Computed values

formula; space group; system; theory; remark; result; measured
SrAg6F8; R-3; -; HSE12s; -; "calculated max. energy gap near EF 2.618 eV; calculated HOMO-LUMO gap 2.618 eV"; -
TiAuAl; No. 107; (1 1 0) surface, 8.3 Å film; PBEsol; -; E_vac − EF 4.38 eV; -
AgCuIn2Se2Te2; No. 5; -; HSE06; -; "unit-cell parameter a 8.702 angstrom; unit-cell edge length b 12.27 angstrom; c 6.168 angstrom; calculated density 5.759 g/cm^3; average nearest-neighbor distance 2.579 angstrom; conventional unit cell angle β 134.5 °"; -
BaN3Br; P21/m; -; LDA; -; electron band mass 0.90 mₑ; -
K6CdTe4; No. 186; neutral K vacancy defect (9-fold site), 44-atom cell, from the pure elements; SOGGA; doubtful: it includes the strain energy of another functional's geometry; formation energy E_f 2.52 eV; -
ScAgZn2; No. 225; neutral Ag vacancy defect, 32-atom cell; PBEsol; -; DOS near EF (about ±0.4 eV) 0.432 states/eV per atom; -
MnNi14As; No. 123; neutral Ni vacancy defect (site 3 of 5), 32-atom cell, from the pure elements; PBEsol; -; formation energy E_f 1.84 eV; -
SrMg2I6; No. 12; nanosheet, 1 layer; mTASK; -; ionization potential (IP) 7.02 eV; -
Ti3Te; No. 221; -; r2SCAN+SOC; doubtful; Fermi velocity averaged over the Fermi surface 2.511 10⁵ m/s; -
Mg4Pt5Al; No. 123; (1 0 1) surface, 8.6 Å film; HSE06; doubtful: it includes the strain energy of another functional's geometry; γ_surf 1.79 J m⁻²; -
Cu2NiAsS4; No. 121; substitutional Co impurity at the Ni site, 1 in 4; r2SCAN; doubtful; "DOS near EF (about ±0.4 eV) 0.352 states/eV per atom; spin polarization ratio near the Fermi energy -13.47 %; total spin moment per cell 3.443 Bohr magnetons; max. atomic spin moment ms 2.183 Bohr magnetons"; -
Cu8As; No. 139; (1 1 0) surface, 10.8 Å film; SCAN+rVV10; -; E_vac − EF 4.70 eV; -
Rb2VSe5; C2; (001) surface, 9.8 Å film; PBEsol; not the ground state; electron affinity 3.91 eV; -
Mn2IrAl; No. 216; (1 1 0) surface, 6.2 Å film; PBEsol+DMFT; -; calculated E_gap 0.00 eV; -
Co4NiCu; P3m1; -; r2SCAN; -; magnetic moment 1.31 μ_B/atom; -
Ru2Ni3Pt5Pd2; No. 44; -; HSE06; -; magnetic moment 0.77 μ_B/atom; -
Mo3S2Se4; -; neutral S vacancy defect (site 1 of 2) in a sheet, 27-atom cell; LDA; doubtful; electron affinity 4.34 eV; -
Mo2SSeTe2; No. 8; nanosheet, 2 layers; r2SCAN; doubtful; electron affinity 4.06 eV; -
zinc-blende BeS; -; -; r2SCAN; -; "unit-cell parameter a 4.869 angstrom; calculated density 2.364 g/cm^3; average nearest-neighbor distance 2.108 angstrom; average nearest-neighbor distance around Be (CN = 4) 2.108 angstrom"; a = 4.865 Å (sphalerite, 298 K), density 2.36 g/cm³ (cubic, 298 K)
AlNb2W5; Pm; -; r2SCAN; -; volume per atom 16.3 Å^3/atom; -
Zr2PdAl; P4/mmm; -; MACE-MPA-0 (machine-learned potential); -; wavenumber of the lowest-lying optical phonon at the Brillouin zone centre (negative if imaginary) 88.55 cm-1; -
Zr2TiCu; No. 123; -; PET-MAD-S 1.6 (machine-learned potential); -; wavenumber of the lowest-lying optical phonon at the Brillouin zone centre (negative if imaginary) 119.2 cm-1; -
GaAl4PAs4; No. 44; (1 0 0) surface, 6.0 Å film; HSE06; -; calculated E_gap 0.99 eV; -
NbMo4SSe9; -; neutral Mo-on-Se antisite defect (site 2 of 5) in a sheet, 30-atom cell, from the pure elements; PBEsol; -; formation energy E_f 3.88 eV; -